(10-10) surface of AlN, otherwise clean, reaction NH3(g) + Cl* → NH2* + HCl(g) (exchange with a surface group; the molecule's H atom bonds to the surface group's Cl atom, and the rest of the molecule stays on the surface) at a surface Al atom, H* on a neighboring N, 1.23 nm² periodic cell; r²SCAN+rVV10 (remark: so low a frequency is only rough); lower bound on the magnitude of the TS imaginary frequency 131 cm⁻¹